DFT results

CuBiSeTe, neutral Se antisite on the Te site in a sheet, 32-atom cell by LDA -> ionization potential 5.19 eV
Cu2CrSe4 in P-42m, freestanding sheet, 1 layer by r2SCAN+rVV10 -> energy of formation -0.20 eV per atom
Mn2AuC in R-3m, Li at the Au position, 25% Li by r2SCAN+rVV10 -> density of states within about 0.4 eV of the Fermi level 0.387 states/eV per atom, spin polarisation near the Fermi level -47.87 %, net spin moment of the cell 22.36 μB, largest spin moment on one atom 2.913 μB
Sr2FeO3 in Immm, neutral Kr interstitial, 30-atom cell by HSE06 -> largest spin moment on one atom 3.519 μB